DFT results

LaLu5IrSe2 (space group No. 38)
functional: MS-PBEl
remark: doubtful: it includes the strain energy of another functional's geometry
ΔHf: -0.8 eV per atom

CuS2C2O6F6 (space group P-1)
functional: mBEEF
remark: doubtful: it includes the strain energy of another functional's geometry
ΔHf: -1.5 eV per atom